Calculated properties

divanadium nitride [P3̄1m, no. 162], platinum diffusion by exchange with a vacancy, on the V sublattice, in a pair with one V vacancy | DFT-r2SCAN (remark: this method missed its lab check) | diffusion activation energy at constant vacancy concentration 2.05 eV
IrAl [Pm3̄m, no. 221], bismuth diffusion by exchange with a vacancy, on the Ir sublattice, in a pair with one Ir vacancy | RPBE on r2SCAN geometries (remark: the same calculation in r2SCAN missed its lab check; may not be converged with the cell's size; an upper bound) | diffusion activation energy at constant vacancy concentration 3.30 eV
molybdenum mononitride [Pnma, no. 62], bismuth diffusion by exchange with a vacancy, on the Mo site, paired with a V_Mo, axes b < c < a | PBEsol on r2SCAN geometries (remark: the same calculation in r2SCAN missed its lab check; the perfect host can distort, which makes this less sure; a structure wasn't relaxed in its final electronic state) | diffusion activation energy at constant vacancy concentration 2.19 eV
Ni₂Al₃ [P3̄m1, no. 164], osmium diffusion by exchange with a vacancy, on the Al sublattice, in a pair with one Al vacancy | RPBE on r2SCAN geometries (remark: the same calculation in r2SCAN missed its lab check) | diffusion activation energy at constant vacancy concentration 1.11 eV
RuTi [Pm-3m], Mn migration by the vacancy mechanism, on Ru's site, paired with a vacancy of Ru | DFT-r2SCAN (remark: this method missed its lab check; an upper bound) | diffusion activation energy at constant vacancy concentration 4.26 eV